[PBEsol] LaAlO3 (space group P3m1): m_h* (harmonic average over directions) = 1.176 m_0
[PBEsol] Cu₂Cd₃P₁₀ (space group R3m), under uniaxial strain of -0.5% in the [11̄00] direction: m_h* (harmonic average over directions) = 0.311 m_0, elastic strain energy = 0.201 meV atom⁻¹, uniaxial stress (+ tensile, − compressive) = -0.642 GPa
[GFN1-xTB (tight binding)] Mo4SSe7 (space group Cm), +2.4% biaxial strain in the (100) plane: m_h* (harmonic average over directions) = 1.249 m_0, elastic strain energy = 10.94 meV atom⁻¹, mean in-plane normal stress in the tension-positive convention = 3.522 GPa
[PBE] WMo3S8 (space group P-6m2), -1% biaxial strain in the (0001) plane: m_h* (harmonic average over directions) = 0.738 m_0
[optB88-vdW] Rb₂ScAgBr₆ (space group Fm3̄m): m_h* (harmonic average over directions) = 0.682 m_0
[r2SCAN] NaLaHfPbO₆ (space group F4̄3m) (remark: doubtful): m_h* (harmonic average over directions) = 1.474 m_0
[PBE] InGaScAlO6 (space group Cm), +1.2% biaxial strain in the (001) plane: m_h* (harmonic average over directions) = 2.753 m_0
[PBEsol] InAlO₃ (space group R3c): m_h* (harmonic average over directions) = 2.730 m_0
[optB88-vdW] Ga₂ScBN₄ (space group P3m1), lattice parameters set to Ga₂AlBN₄ values (remark: doubtful): m_h* (harmonic average over directions) = 0.638 m_0
[PW91] GeSiO4 (space group C2), at 4 GPa (remark: doubtful): m_h* (harmonic average over directions) = 3.456 m_0
[LDA] BaAl₂HfO₆ (space group P4/mmm): m_h* (harmonic average over directions) = 2.071 m_0
[PBE+D3(BJ)] W₂Mo₂S₇Se (space group Pm), (001) biaxial strain, ε_∥ = -2.4%, ε_⊥ = 0: m_h* (harmonic average over directions) = 0.820 m_0, elastic strain energy = 19.70 meV atom⁻¹, mean in-plane normal stress in the tension-positive convention = -7.601 GPa
[PBEsol] wurtzite AlN, under uniaxial strain of -2.4% in the [112̄0] direction: m_h* (harmonic average over directions) = 0.725 m_0, elastic strain energy = 6.332 meV atom⁻¹, uniaxial stress (+ tensile, − compressive) = -8.099 GPa
[PBEsol] GaAl₂N₃ (space group P3m1): m_h* (harmonic average over directions) = 0.713 m_0
[LAK] HfTiSe₄ (space group Pc): m_h* (harmonic average over directions) = 1.050 m_0
[GLLB-SC] orthorhombic perovskite BaTiO₃, under uniaxial strain of +1.5% in the [100] direction: m_h* (harmonic average over directions) = 1.520 m_0